## Th2NiSnN2As2 in #115
DFT-r2SCAN results
DOS within ~0.2 eV of EF: 0.151 states/eV per atom

## Ni5CdP in #123
DFT-PBEsol results
E_form: -0.24 eV/atom

## CaMnRuSi2 in I-4m2, spins 120° spiral
DFT-r2SCAN results
DOS within ~0.4 eV of EF: 0.530 states/eV per atom
highest spin moment of any atom: 3.022 Bohr magnetons

## Ti5Co4Pt in #123
rMS-RPBEl results
DOS within ~0.2 eV of EF: 0.746 states/eV per atom
spin polarization ratio near the Fermi energy: 49.86 %
highest spin moment of any atom: 1.086 Bohr magnetons

## Hf2Ni2AlAs in I-42d
evGW@r2SCAN results
calculated band gap: 1.12 eV

## Al6Si5 in #167, uniaxial strain ∥ [0001]: +2%
DFT-PBEsol results
hole effective mass (harmonic mean over directions): 0.330 m_0
E(ε) − E(0): 3.301 meV/atom
σ (uniaxial, tension positive): 2.815 GPa

## potassium hexafluororuthenate(V) (KRuF6) in #148
DFT (LDA) results
atomic volume: 12.9 Å³ per atom

## 4H-tin(IV) sulfide, [11-20] axis strained by +2%, remaining dimensions unchanged
DFT-r2SCAN results
median energy of optical transitions: 5.892 eV